Computed values

W2Te5Se (space group P1); DFT-r2SCAN (remark: doubtful: it includes the strain energy of another functional's geometry); energy of mixing from WTe3 and WSe3 in the Cmcm structure 15.59 meV/atom
W2Te3Se3 (space group P-1, no. 2); PET-OMAD-S (machine-learned potential) (remark: doubtful: it includes the strain energy of another functional's geometry); energy of mixing from WTe3 and WSe3 in the Cmcm structure 7.162 meV/atom